Calculated properties

revPBE run on GeHfO4 (space group P21/c) (remark: doubtful: it includes the strain energy of another functional's geometry) finished: formation energy from the elements = -2.28 eV per atom
optB88-vdW run on HfSn₄S₈Se₂ (space group P3m1) (remark: doubtful: it includes the strain energy of another functional's geometry) finished: formation energy from the elements = -0.74 eV per atom